According to r²SCAN with HSE06 band edges, Li on Cd's site in Cd2B2O5 in P-1 (site 2i at 0.23 0.35 0.09, in the growth that favours it most) (remark: further charges may be stable) has a formation energy ΔE_f with the Fermi level at the center of the bandgap of 1.01 eV.
At the r²SCAN+rVV10 with HSE06 band edges level, O on Te's site in wurtzite MgTe in P63mc shows a photoluminescence linewidth at 300 K for recombination of a valence-band hole with the defect in charge state -1 of 0.26 eV.